DFT results

amorphous HfO2 with 6.7×10¹⁴ OH/cm², reaction O-H* + HfCpCl3 → O-HfCl3* + CpH (HfCpCl3 = trichloro(cyclopentadienyl)hafnium) at a full inhibitor layer of aniline (bound by aniline + OH* → C6H6N* + H2O; 4.2 per nm²), less one molecule per cell,, surface cell area 1.19 nm², p = 10 Pa; transition-state theory on rev-vdW-DF2//r²SCAN+rVV10 (remark: not checked against measurements; one patch of a glass that a learned potential made; with estimated vibrations); log10 of the rate constant of the reaction from the adsorbed state in s⁻¹ (250 °C) -1.5
clean TiN(100), reaction Si2Cl6 → Si(SiCl3)Cl2* + Cl* at a full inhibitor layer of aniline (bound by aniline → C6H6N* + ½ H2; 4.5 per nm²), 1.78 nm² supercell; r²SCAN+rVV10 (remark: not checked against measurements; the top may be a constrained point on the way into the layer); transition-state energy (relative to the separated reactants) 1.62 eV; shift of the transition-state energy by the inhibitor (inhibited less uninhibited surface, each at its best site) 4.56 eV